DFT results

Compound & System & Method & Remark & ¹¹⁵In C_Q [MHz] & η (EFG) \\
\hline
amorphous InGaZnO4 & In atom (bonded to 6 O; 3.61 Å from the defect) at interstitial H (charge +1; as a hydroxyl; nearest metals Ga at 2.6 Å, In at 2.6 Å, Zn at 2.6 Å, Zn at 2.9 Å and Ga at 3.2 Å) & r²SCAN & such values missed their lab check, which had only other elements; a learned potential made the glass; includes a lasting rearrangement of the glass & -171 & 0.68 \\